formula & space group & theory & remark & mixing energy relative to BaAg$_2$ and BaCu$_2$ in the P6/mmm structure [meV atom⁻¹] \\
\hline
Ba$_4$CuAg$_7$ & Fmm2 & optB88-vdW & doubtful: it includes the strain energy of another functional's geometry & 5.717 \\